## C15 YPt₂(110) on a hexagonal K₃Sb(0001) substrate, coincidence cell 2
r2SCAN+rVV10 results
remark: this method failed a lab check: work of separation
work of separation: 1.11 J/m²

## interface of BiLuO₃ with LaYO₃, coherently strained to (001)-oriented LaYO₃
a dielectric-dependent hybrid+SOC results
remark: this method failed a lab check: barrier for electrons
electron barrier from the first layer into the second: 2.47 eV

## Pm-3m TmTl(100) on Pnma CaTiO3(010), fit 4
r2SCAN+rVV10 results
remark: this method failed a lab check: work of separation
work of separation: 4.08 J/m²

## cubic BaF₂(110) on an orthorhombic PtO₂(110) substrate, coincidence cell 3
r2SCAN+rVV10 results
work of separation: 0.846 J/m²
shortest distance across: 2.01 Å
interface dipole: -2.73 eV